DFT results

1. Rb2Ce2ZrSe6 in C2/m: r2SCAN+rVV10 electron effective mass along [010] 0.86 m0, me* (20° from a*) 1.2 m0, electron effective mass at 13° from [10−1] 2.4 m0
2. K5Pa3Te8 in R-3m: r2SCAN+rVV10 net magnetization 0.0 Bohr magnetons per atom
3. Rh5Zn2GeB2 in P4/mbm: r2SCAN single-crystal elastic constant C11 325 GPa, single-crystal elastic constant C12 183 GPa, single-crystal elastic constant C13 151 GPa, single-crystal elastic constant C33 425 GPa, single-crystal elastic constant C44 78.4 GPa, single-crystal elastic constant C66 84.7 GPa
4. ScRuSbO6 in P42nm: r2SCAN abs(CQ) for Ru 198 MHz, position of the highest-frequency peak in the ruthenium NQR spectrum 59.0 MHz, Vzz at the Sb nucleus 6.53 ×10²¹ V/m², asymmetry parameter of the electric field gradient at Sb 0.19, abs(CQ) for Sb 85.8 MHz, position of the highest-frequency peak in the antimony NQR spectrum 25.6 MHz